Calculated properties

1. Fm-3m ScB12(110) on P21/c Mg3P2O8(011): r2SCAN+rVV10 (remark: this method failed a lab check: work of separation) work of separation W_sep 0.86 J m-2
2. film of InPS4(100) [I-4] on SrN2O6(111) [Pa-3]: r2SCAN+rVV10 with HSE06 band edges valence band step from SrN2O6 to InPS4 2.74 eV, conduction band step from SrN2O6 to InPS4 0.43 eV
3. TiSi2(021) [Cmcm]/SiGe(110) [F-43m] stack: r2SCAN+rVV10 with HSE06 band edges (remark: this method failed a lab check: a barrier's change between two metals on one substrate) Schottky barrier height for electrons 0.61 eV, Schottky barrier height for holes 0.40 eV
4. I-42d AgAlSe2(110) on P-4m2 InGaP2(100) [zincblende (110)], fit 2: hybrid DFT (HSE06) (remark: this method missed its lab check) valence band step from InGaP2 to AgAlSe2 -0.57 eV, conduction band step from InGaP2 to AgAlSe2 -0.05 eV
5. Im-3m Mo(110) on F-43m AlSb(110): r2SCAN+rVV10 (remark: this method failed a lab check: work of separation) work of separation W_sep 2.47 J m-2
6. a-SiO2/mostly crystalline HfO2 interface with a 50/50 C/Y mixed-oxide layer: r2SCAN with HSE06's opening (remark: a learned potential made the glass) calculated slab Eg 5.016 eV
7. Ir(100) [Fm-3m] covered by ZrO2(110) [P21/c]: r2SCAN+rVV10 (remark: this method missed its lab check) zero-frequency relative permittivity of the film's bulk crystal in the out-of-plane direction 21.6, optical permittivity ε_opt of the film material (bulk crystal, along the film normal) 5.01
8. Fm-3m HfC(100) on Pnma GeSe(100): r2SCAN+rVV10 with HSE06 band edges (remark: this method failed a lab check: a barrier's change between two metals on one substrate) Schottky barrier height for electrons 0.83 eV, Schottky barrier height for holes 0.51 eV
9. Pm-3m TiRu(110) on P63/mmc MoTe2(0001): r2SCAN+rVV10 with HSE06 band edges (remark: this method failed a lab check: a barrier's change between two metals on one substrate) Schottky barrier height for electrons 0.31 eV, Schottky barrier height for holes 0.90 eV
10. C(100) [Fd-3m] covered by BaMoO3(100) [Pm-3m]: r2SCAN+rVV10 shortest interatomic distance across the interface 1.90 angstrom
11. amorphous Si0.9Zn0.1O1.9–MoS2 monolayer interface: DFT (r2SCAN) (remark: a learned potential made the glass; this method failed its lab check) gate insulator density ρ_ins 2.321 g cm⁻³, optical dielectric constant of the insulator 2.149
12. Pt2Si/AlP(110) interface: r2SCAN with HSE06 band edges (remark: this method failed a lab check: a barrier's change between two contacts on one III–V crystal; this method failed a lab check: a barrier's change between two nitrides or other such compounds on Si or Ge) Schottky barrier height for electrons 0.90 eV, Schottky barrier height for holes 1.36 eV
13. TaRu/O-terminated diamond(100) interface: r2SCAN with HSE06 band edges (remark: this method failed its lab check) Schottky barrier height for electrons 3.18 eV, Schottky barrier height for holes 2.11 eV
14. AlxGa1−xP (x = 0.0625)/Al0.6875Ga0.3125As0.4375P0.5625 heterojunction, pseudomorphic on GaAs0.0625P0.9375(001): HSE06 + spin-orbit coupling conduction band step from Al0.0625Ga0.9375P to Al0.6875Ga0.3125As0.4375P0.5625 -0.337 eV, valence band step from Al0.6875Ga0.3125As0.4375P0.5625 to Al0.0625Ga0.9375P 0.019 eV, calculated band gap of Al0.0625Ga0.9375P 2.200 eV, calculated band gap of Al0.6875Ga0.3125As0.4375P0.5625 1.882 eV
15. MgS1−xTex (x = 0.125)/InP heterojunction, pseudomorphic on InP(110): HSE06 + spin-orbit coupling (remark: this method failed a lab check: barrier for electrons) conduction band step from MgS0.875Te0.125 to InP -0.757 eV
16. Cu(001)/Mo-ended SrMoO3(001): r2SCAN+rVV10 work of separation W_sep 1.71 J m-2, W_adh (upper limit 2 × metal surface energy) 1.71 J m-2, θc 99 degrees, interfacial spacing d 2.28 angstrom